{"compound": "dissociation of adsorbed Si₂Cl₆ into SiCl₂SiCl₃* and Cl* on Si-terminated C54 TiSi₂(111)", "method": "harmonic transition-state theory on rev-vdW-DF2", "remark": "this method missed its lab check on barriers", "log10 of the forward rate constant in s⁻¹ at 200 °C": 8.1, "log10 of the forward rate constant in s⁻¹ at 300 °C": 8.9, "log10 of the forward rate constant in s⁻¹ at 400 °C": 9.4, "log10(k_rev/s⁻¹) at 300 °C, per site at unit coverages": 0.3, "log10 of the reaction probability per incident gas molecule at 300 °C": -4.3}
{"compound": "Rh", "space_group": "Fm-3m", "system": "interstitial O at the intrinsic stacking fault on (111)", "method": "DFT-r2SCAN", "remark": "not checked against measurements", "E_seg at the most favorable fault site, negative for attraction to the fault [eV]": 0.000, "ΔE_seg (most favorable site near the fault, negative = segregation favored) [eV]": -0.026}
{"compound": "pristine Cu(111)", "system": "tricarbonyl(2,3-dimethylbutadiene)ruthenium adsorbed on a full inhibitor layer of 3-hexyne (bound by hexyne → C6H9* + ½ H2; 2.7 per nm²), lateral cell area: 1.48 nm²", "method": "r2SCAN+rVV10", "remark": "not checked against measurements", "adsorption energy of the intact molecule, negative when bound [eV]": -0.63}
{"compound": "clean (100) surface of TiN", "system": "reaction [C4H9S]* + WF6 → F* + [C4H9S]WF5 at a full inhibitor layer of butanethiol (bound by BuSH → C4H9S* + ½ H2; 5.6 per nm²), less one molecule per cell,, lateral cell area: 1.78 nm²", "method": "rev-vdW-DF2//r2SCAN+rVV10", "remark": "not checked against measurements; other bonds change too; the reference layer relaxed to a lower form", "overall reaction energy, separated reactants to separated products [eV]": 0.44}
{"compound": "the gas-phase dissociative electron attachment e⁻ + Y(SiH3)Cl2 → YCl2 + SiH3⁻", "method": "CCSD(T)//ωB97X-D3(BJ)", "remark": "not checked against measurements", "thermochemical threshold Eth(0 K) [eV]": 1.10}
{"compound": "O vacancy occupied by a single H atom in amorphous In-Ga-Zn-O (In:Ga:Zn = 2:1:3)", "system": "charge state +1, H bonded to two In atoms (1.79 and 2.31 Å), closest O 2.43 Å away from H", "method": "DFT-r2SCAN", "remark": "a learned potential made the glass; this method's wavenumbers just missed their lab check", "highest-frequency H vibrational mode (harmonic) [cm^-1]": 1570, "q_Bader(H) [e]": -0.43}
{"compound": "cubic gallium antimonide", "space_group": "F-43m, #216", "system": "Na interstitial at the (111) intrinsic stacking fault, in the q = +1 charge state", "method": "DFT-r2SCAN", "remark": "not checked against measurements", "minimum segregation energy over sites in the planar fault, for the side of the polar fault on which the defect has the lower energy, negative if bound to the fault [eV]": -0.241}
{"compound": "third transition state in the aqueous cleavage of the Si-N bond of Si(OH)2-NH in the ring Si(OH)2NH(SiH2NH)3 (a cluster model of silicon nitride) by water (helped by H3PO4)", "system": "3 further explicit waters, etchant at 1 mol/L, associative path; at this point: Si-N breaks", "method": "ωB97M-V/SMD//B3LYP-D4", "Si–N(leaving group) Wiberg bond index": 0.19, "intrinsic atomic orbital (IAO) charge on the Si center [e]": 1.84, "IAO charge on the leaving N [e]": -0.99}
{"compound": "gaseous [GaEtCl2]2", "method": "PBE0-D3(BJ)", "dipole moment μ [D]": 0.03, "HOMO energy, E_HOMO [eV]": -8.25, "computed E_gap (HOMO-LUMO) [eV]": 7.35, "E_ZPVE [kJ mol⁻¹]": 358.7, "molar entropy under standard conditions of pressure, 298 K [J/(mol K)]": 555, "strongest IR band position (harmonic) [cm^-1]": 403}
{"compound": "θ-alumina", "space_group": "C2/m, #12", "system": "V_O, charge -1, spin 1/2, on the O site with 3 Al at a mean 1.79 Å, about Cs symmetry, nucleus: O with 3 Al at 1.75 to 1.90 Å, 1.9 Å from the atom with the most spin, mean of 2 alike", "method": "DFT-HSE06", "smallest-magnitude principal value of the ¹⁷O hyperfine tensor [MHz]": -37.4, "intermediate-magnitude principal value of the ¹⁷O hyperfine tensor [MHz]": -37.5, "principal component of A(¹⁷O) with the largest absolute value [MHz]": -48.2, "core contribution to the ¹⁷O Fermi contact term [MHz]": 2.06}
{"compound": "N_O in amorphous In-Ga oxide (In:Ga = 1:2)", "system": "at an O site originally bonded to Ga at 1.79 Å, Ga at 1.83 Å", "method": "DFT-r2SCAN", "remark": "a learned potential made the glass; not checked against measurements, and a related check on crystals missed; a single hole may be bound too weakly; one site in one model", "trap depth Ec − Et (+/0) [eV]": 0.87, "trap depth Ec − Et (0/−) [eV]": 0.69, "trap level Et − Ev (+/0) [eV]": 1.12, "trap level Et − Ev (0/−) [eV]": 1.29}
{"compound": "an isolated pair of neutral Ca and Au atoms", "system": "lowest electronic state found, spin-unrestricted", "method": "scalar-relativistic PBE0", "remark": "unlike r2SCAN's", "net unpaired electron count at an internuclear distance of 0.45 Å": 3}
{"compound": "hydroxylated rutile SnO₂(110) with 4.7 terminal and 4.7 bridging OH groups per nm²", "system": "reaction OH* + MeSO3H → O3SMe* + H2O (surface group's replacement), 1.29 nm² slab cell", "method": "RPBE//r2SCAN+rVV10", "remark": "not checked against measurements; sensitive to the slab's thickness", "Ea from an intermediate [eV]": 0.75, "transition state energy with respect to the isolated reactants [eV]": 0.56, "reverse barrier from the adsorbed products [eV]": 0.86, "overall kinetic barrier for reaction and desorption (largest cumulative climb between any state and a later one) [eV]": 0.75}
{"compound": "amorphous SiO2 of low density", "system": "one H2O molecule, at one cell's bottleneck, in a ring of 7 Si and 7 O atoms, centred 2.38 Å from the nearest atom of the undisturbed glass, closest contact H to O 1.89 Å", "method": "PBE0-D3(BJ) on r2SCAN+rVV10 geometries", "remark": "not checked against measurements; the glass is a bond-switching model; one of the path's saddles is unconfirmed, so the barrier may be too low; a lower path may be missing", "gas permeation barrier, taken as the maximum insertion energy along the easiest path through the glass with respect to the free gas [eV]": 0.00, "migration barrier from the lowest-energy site to the highest saddle point on the most favorable path through the glass [eV]": 0.46}
{"compound": "interstitial molecular O₂ in amorphous gallium zinc oxide (Ga:Zn = 1:5)", "system": "charge 0, as a triplet O2 molecule, with O bonded to no metal, and O bonded to Zn at 2.38 Å", "method": "DFT-r2SCAN", "remark": "a learned potential made the glass", "internuclear separation of the bonded O–O pair [Å]": 1.217, "highest harmonic vibrational frequency of the defect atoms (host fixed) [cm^-1]": 1489, "mean Bader charge on those oxygen atoms [e]": -0.07}
{"compound": "YAG (YAG)", "space_group": "Ia-3d, #230", "system": "As_Y", "method": "r2SCAN with HSE06 band edges", "remark": "a further charge may be stable", "highest stable charge state [e]": 2, "lowest charge state that is stable [e]": 0.00}
{"compound": "O adatom on free-standing monolayer WSi₂N₄", "method": "dielectric-dependent range-separated hybrid r2SCAN", "remark": "such values missed their lab check", "trap level Et − Ev (+/0) [eV]": -0.05, "trap depth Ec − Et (+/0) [eV]": 3.31, "ε(+1/0) vs. vacuum [eV]": -5.84, "trap level Et − Ev (0/−) [eV]": 0.91, "trap depth Ec − Et (0/−) [eV]": 2.35, "ε(0/-1) vs. vacuum [eV]": -4.88}
{"compound": "In on Mo's site in free-standing monolayer 2H-MoSe2", "method": "DFT-HSE06", "remark": "a charge is only barely stable; such values missed their lab check", "trap level Et − Ev (+/0) [eV]": 0.03, "trap depth Ec − Et (+/0) [eV]": 1.95, "ε(+1/0) vs. vacuum [eV]": -5.70, "trap level Et − Ev (−/2−) [eV]": 1.97, "trap depth Ec − Et (−/2−) [eV]": 0.00, "ε(-1/-2) vs. vacuum [eV]": -3.75}
{"compound": "a-In-Zn-O (cation ratio In:Zn = 1:3)", "system": "O atom (bonded to 1 In and 3 Zn; to 1 In and 4 Zn without the defect; 2.43 Å from the defect) at an O vacancy (charge 0; the missing O was bonded to 2 In and 2 Zn; nearest metals Zn at 1.5 Å, In at 1.9 Å, In at 2.4 Å, Zn at 2.6 Å and Zn at 3.0 Å)", "method": "DFT-r2SCAN", "remark": "such values missed their lab check; a learned potential made the glass; it may ionize in a larger cell; includes a lasting rearrangement of the glass", "nuclear quadrupole coupling constant C_Q of ¹⁷O [MHz]": 1.94, "asymmetry parameter η of the electric field gradient tensor": 0.72}
{"compound": "vacancy-compensated Lu-doped Hf₀.₅Zr₀.₅O₂ (monoclinic, P21/c) with 6.25% Lu on cation sites and 1.56% vacancies on O sites", "system": "stress-free, Hf₁₅Zr₁₅Lu₂O₆₃ SQS supercell, one configuration", "method": "r2SCAN+rVV10", "remark": "not checked against measurements", "ΔE vs. Pca2_1 [meV per formula unit]": -32.6}
{"compound": "silicon", "system": "Reᵢ, global-minimum configuration found for each charge state", "method": "DFT-r2SCAN", "trace of the relaxation volume tensor for q = +1, EF at the VBM [Å^3]": 1.8, "ΔV_rel (q = +1, EF = EC) [Å^3]": -1.0, "dΔE_f/dε for (001) in-plane biaxial strain (positive in tension), q = +1, εF = 0 at the VBM [meV/%]": -14, "slope of defect formation energy vs. tensile strain, uniaxial stress along [110], charge +1, Fermi level at the valence band edge [meV/%]": -7}
{"compound": "L12 CuAu₃", "system": "no grain boundaries, completely diffuse surface scattering, orientation average", "method": "r2SCAN + a Boltzmann size-effect model", "remark": "not checked against measurements; its bulk resistivity comes from a calculation that missed its lab check", "ρ(295 K) of a square wire, w = h = 5 nm [μΩ cm]": 25.2, "ρ(295 K) of a square wire, w = h = 10 nm [μΩ cm]": 15.2, "ρ(295 K) of a square wire, w = h = 20 nm [μΩ cm]": 9.99, "ρ(295 K) of a square wire, w = h = 50 nm [μΩ cm]": 6.86}
{"compound": "AlN, layered hexagonal, buckling suppressed by constraint, La dopant on 8.33% of cation sites", "system": "stress-free, Al₄₄La₄N₄₈ SQS supercell, one configuration", "method": "r2SCAN+rVV10", "remark": "not checked against measurements", "total energy difference with respect to the wurtzite phase [meV per formula unit]": 274.5}
{"compound": "L12 LaTl₃", "system": "r2SCAN-relaxed structure", "method": "r2SCAN + SOC", "G/A (ballistic) across (001) [×10¹⁵ S/m²]": 0.494, "G/A (ballistic) across (110) [×10¹⁵ S/m²]": 0.495, "G/A (ballistic) across (111) [×10¹⁵ S/m²]": 0.485}